| Formula | System | Functional | Remark | Log10 of the uptake rate on TiN(100) over that on SiO2 (150 °C) |
|---|---|---|---|---|
| bare TiN(100) vs. amorphous SiO2 (4.1 OH nm⁻²) | initial uptake of (1-ethyl-1,4-cyclohexadiene)(ethylbenzene)ruthenium after the inhibitor 3-hexyne (100 Pa; a layer with a one-molecule gap in each cell wherever it stays), precursor at 10 Pa | transition-state theory on optB88-vdW//r2SCAN+rVV10 (no better than guessing on published processes) | r2SCAN+rVV10 missed its lab check on sticking probabilities; first steps on ideal surfaces, not a film's selectivity; one patch of a glass that a learned potential made; the reference surface relaxed to a lower form; the slab has a lower form; this approach missed its lab check on selectivity; uptake on SiO2 is rough; uptake on TiN(100) is rough | -16.6 |